First-principles data

We ran GAM on W substituting for Pd in MoSi2-type Ti2Pd [I4/mmm] (20% W) and found that its density of states within about 0.4 eV of the Fermi energy is 1.093 states/eV per atom.
When S incorporated on the F sublattice in FrRhF6 (francium rhodium fluoride) [#148] (1 in 18) is calculated with DFT (r2SCAN), the net spin magnetisation per cell is 6.999 μ_B and the largest on-site spin moment is 1.111 μ_B.
When GdNiO3 [R-3c] is calculated with PBEsol+DMFT, the largest long-lived d-shell local moment in the paramagnetic state is 0.569 μ_B and the max. instantaneous d moment is 1.349 μ_B.
When an isolated sheet of ZrMoS2Te2 [#8] (1 layer) is calculated with MGGAC (remark: doubtful), the vacuum work function is 6.09 eV.
We ran MEAM (force field) on the Fe-Co-Ni compound Fe2CoNi4 [#139] and found that its C44 is 91.02 GPa, its Poisson's ratio (Hill) is 0.330, its isotropic aggregate VP is 5.787 km s⁻¹, its transverse acoustic velocity vT in polycrystalline form is 2.918 km s⁻¹ and its Debye temperature (elastic) is 434.9 K.
We ran SevenNet-0 (machine-learned potential) on BaIrPtS4O2 [C2] and found that its E_form is -0.72 eV per atom.
When a neutral Ge vacancy (site 4 of 13) in Sn3Ge13 [Cm] (48-atom cell) is calculated with hybrid DFT (HSE06), the density of states within about 0.4 eV of the Fermi energy is 0.123 states/eV per atom.
We ran DFT (r2SCAN) on a neutral Al vacancy (13-fold site) in VNi2Al3 [P4/mmm] (24-atom cell) and found that its mean outward NN displacement Δr around the defect is -0.032 Å and its maximum displacement of a host atom from its unrelaxed position is 0.069 Å.
We ran PET-OMat-S (machine-learned potential) on the (001) face of Ni3Ge4 (nickel germanide) [#12] (9.3 Å film) and found that its surface energy γ is 1.09 J/m².
We ran MACE-MPA-0 (machine-learned potential) on I substituting for S (site 3 of 3) in Cu2SiS3 [Fdd2] (1 in 12) and found that its substitution energy is 1.64 eV.
When C substituting for S (site 3 of 4) in 6R-TaS2 [R3m] (1 in 16) is calculated with rVV10, the density of states within about 0.4 eV of the Fermi energy is 0.431 states/eV per atom.
When a neutral missing Se atom (site 3 of 5) in Ga4Al4Te3Se5 [#156] (48-atom cell, from the pure elements) is calculated with PET-OMat-S+D3(BJ) (machine-learned potential), the ΔEf is 3.70 eV.
When Yb6O6Se2S [#162] is calculated with hybrid DFT (HSE06), the absorption edge at α = 10 μm⁻¹ is 5.302 eV, the reflectance R at λ = 589 nm is 14.26 %, the refractive index n (λ = 589 nm) is 2.213, the imaginary refractive index (589 nm) is 0.000, the refractive index n (λ = 193 nm) is 2.781 and the imaginary refractive index (193 nm) is 0.724.
We ran r2SCAN+rVV10 on a neutral Se vacancy (next to 2 Sn and 1 Ti) in a sheet of TiSnS3Se (36-atom cell) (remark: doubtful) and found that its E_vac − E_VBM is 5.75 eV.
When Ti incorporated on the Bi sublattice in Cu2BiInSe4 (copper bismuth indium selenide) [#121] (1 in 4) is calculated with DD-r2SCANH, the net spin magnetisation per cell is 1 μ_B and the largest on-site spin moment is 0.869 μ_B.
When a neutral Pt-on-Ir antisite (next to 8 Al and 2 Cu) in Ir2PtCuAl8 [P422] (24-atom cell) is calculated with DFT (PBEsol), the density of states within about 0.4 eV of the Fermi energy is 0.421 states/eV per atom.